Computed values

Formula; Space group; System; Method; Remark; Result
isolated Ti adatom on H-terminated 4H-SiC(0001) (one H per topmost Si); -; including any reaction with the surface; PBEsol; "the same calculation in r2SCAN+rVV10 missed its lab check; it reacts with the surface, and a lower structure may well be missing"; binding energy against the free atom (positive if bound) 2.74 eV
isolated Zr adatom on θ-TaN (0001) whose next N sites are all taken by NH; -; -; r2SCAN+rVV10; "this method missed its lab check on metal adatoms; it has partly or wholly broken a bond of the surface; the program warned about an electronic state; the slab's magnetism may be an artefact; an idealized termination"; adsorption energy from the free atom (negative if bound) -7.434 eV
Rh(CH2CHCH2)3(a) → Rh(CH2CHCH2)2(a) + CH2CHCH2(a) on hydrogen-precovered rhodium (111) at 5.1 H nm⁻²; -; 1.57 nm² cell; r2SCAN+rVV10//rev-vdW-DF2; "the same calculation in rev-vdW-DF2 missed its lab check on clean surfaces' barriers; DFT didn't follow the whole path; the slab's lower magnetic state isn't used"; energy of the transition state relative to the gas-phase reactant -2.90 eV
OH-terminated m-HfO2(-111) (terminal OH: 2.3 nm⁻², bridging OH: 2.3 nm⁻²); -; "surface Hf atom (bonded to 7 O; 1.8 Å below the adsorbate-free surface's top heavy atom) beside intact adsorbed AlMeCl2, coverage 0.76 per nm²"; r2SCAN ΔSCF on r2SCAN+rVV10 geometries; "its lab check passed, but had no case like this; a bond of the surface opens; less sure for a transition metal in a compound"; "core-level Hf 4f7/2 binding-energy shift (relative to the substrate's own line) 0.15 eV; initial-state part of the Hf 4f7/2 shift (relative to the substrate's own line) 0.04 eV; final-state (screening) part of the Hf 4f7/2 shift (relative to the substrate's own line) 0.11 eV"
surface reaction cyclo[CH(SiH3)CHCHCHCH](ads) → Cp(ads) + SiH3(ads) on Si-terminated HfSi(210) (b < c < a setting); -; -; harmonic transition-state theory on optB88-vdW//rev-vdW-DF2; the same calculation in rev-vdW-DF2 missed its lab check on barriers; "log10 of the forward rate constant in s⁻¹ (200 °C) 9.1; log10 of the forward rate constant in s⁻¹ (300 °C) 9.9; log10 of the forward rate constant in s⁻¹ (400 °C) 10.4; log10 of the backward rate constant in s⁻¹ (300 °C, per site at unit coverages) 4.3; log10 of the reaction probability per collision from the gas (300 °C) 0.0"
amorphous indium gallium zinc oxide with an atomic ratio of In:Ga:Zn = 10:1:1; -; "O atom (bonded to 4 In; 2.96 Å from the defect) at interstitial H (charge +1; as a hydroxyl; nearest metals Zn at 2.5 Å, In at 2.8 Å, In at 2.9 Å, In at 3.0 Å and In at 3.0 Å)"; r²SCAN; "not checked against measurements; a learned potential made the glass; the structure isn't a minimum in HSE06; includes a lasting rearrangement of the glass; without the cell's charged background, about 0.2 eV higher per unit of positive charge; with the core hole its sign may differ"; "initial-state O 1s binding-energy shift (relative to its element's mean in the defect-free film) 0.28 eV; initial-state O 1s binding-energy shift (relative to the same atom without the defect) 0.17 eV"
cubic cobalt metal; Fm-3m; Ti_Co-O_i pair, 108-site supercell; RPBE on rescaled r2SCAN geometries; "not checked against measurements; only an order of magnitude, with no vibrational entropy"; "log10 of the equilibrium pairing constant (the pairs' concentration over the product of the lone atoms', all per host atom, in dilute solution at 100 °C) 11.8; log10 of the equilibrium pairing constant (the pairs' concentration over the product of the lone atoms', all per host atom, in dilute solution at 400 °C) 6.9"
the gas-phase oxidative addition RuH2(PF3)3 + HI → RuH3I(PF3)3; -; -; PW6B95-D3(BJ) on a saddle from the learned potential OrbMol-v2; "not checked against measurements; DFT didn't confirm this saddle"; transition-state electronic energy relative to the separated reactants (singlet path, step 2 of 2) -71.3 kJ/mol
SiH3N(CH3)2 adsorbed on Ru/Si-terminated CsCl-type RuSi(110) precovered with 4.1 N(CH3)2 per nm²; -; 0.97 nm² cell; RPBE//rev-vdW-DF2; "the same calculation in rev-vdW-DF2 missed its lab check on clean surfaces; the surface itself rearranges; the layer rearranges into a higher form than its reference, and a lower one may exist; a pose with a barely broken bond is lower; an adsorbed state may be short-lived"; adsorption energy (negative if bound) 0.83 eV
rhombohedral perovskite lanthanum aluminum oxide; -; molybdenum interstitial defect (Mo_i); r²SCAN; -; "distance from the Mo atom to its nearest neighbour, O (charge 0) 2.12 Å; distance from the Mo atom to its nearest neighbour, O (charge -1) 2.14 Å; distance from the Mo atom to its nearest neighbour, O (charge -2) 2.21 Å"
bare (110) surface of RuO2; -; ordered monolayer of the amine C6H7N (R-NH2 → RNH2*, R = phenyl), 3.4 molecules per nm², 2 per cell; optB88-vdW on rev-vdW-DF2 geometries; "this kind of calculation missed its lab check; r2SCAN+rVV10's magnetism here may be an artefact; such changes were mostly too negative; noisy by about 0.05 eV; without spin, though the layer may be magnetic"; change in work function on coating -1.77 eV
product complex of the gas-phase abstraction Ru(CH3)Cp(CO)2 + O → Ru(CH2)Cp(CO)2 + OH; -; triplet; ωB97X-D3(BJ); -; "C-H distance (bond that the reaction breaks) 1.97 Å; C-H Mayer bond order (bond that the reaction breaks) 0.16; O-H distance (bond that the reaction forms) 1.00 Å; O-H Mayer bond order (bond that the reaction forms) 0.90"
HfZrO4; Pc; W on Hf's site next to Y on Hf's site, polar orthorhombic phase, Hf and Zr in alternate (001) planes, charge -1, spin 1, about C1 symmetry, nucleus: Zr with 7 O at 2.05 to 2.24 Å, 3.43 Å from the atom with the most spin; r2SCAN on HSE06 geometries; not checked against measurements; quadrupole coupling eQVzz/h of ⁹¹Zr -18.8 MHz
hydrogenated amorphous carbon with 36 atomic percent hydrogen (simulated as C96H54); -; reaction C=C + HBr → C(Br)-CH of one molecule with one C=C bond, at one 1.35 Å bond picked for a low transition state, with the attacked C bonded to 1 H and 2 C, and the double bond's other C to 1 H and 2 C at angles of 118° and 125° to the bond, before the molecule comes; r2SCAN+rVV10; the glass is a bond-switching model; "Bader charge of the attacked C -0.05 e; Bader charge of the double bond's other C -0.07 e"
polar orthorhombic (Pca21) HfO2 with Y on 3.12% of the cation sites and V on 3.12% of the cation sites; -; stress-free, one quasi-random Hf30YVO64 cell, single domain, axis 1 the long one and 3 along the polarization as counted from fluorite; HSE06; not checked against measurements; "piezoelectric constant e33 -1.52 C/m²; piezoelectric constant e31 -2.54 C/m²; piezoelectric constant e32 -1.60 C/m²; piezoelectric constant e15 -0.57 C/m²; piezoelectric constant e24 0.50 C/m²"
bixbyite indium sesquioxide; -; vacancy–fluorine defect pair (V_In–F_i), on the In site with 6 O neighbours at a mean 2.19 Å, net spin 2 μB at charge 0 and 1 μB at charge -1; DD-r2SCAN; "the same atoms are lower as another defect; one charge is never the lowest (negative U); such barriers missed their lab check, and real ones can be far lower"; classical capture barrier from the configuration-coordinate curves (electron capture at charge 0) 0.08 eV